{"formula": "CdI2-type vanadium dichloride", "xc": "r2SCAN", "density [g/cm^3]": 3.00, "energy relative to the most stable decomposition products [meV/atom]": -193, "atomization energy per atom [eV/atom]": 4.14, "lab value": "density 3.09 g/cm³ (hexagonal), cohesive energy 3.98 eV per atom (heats of formation)"}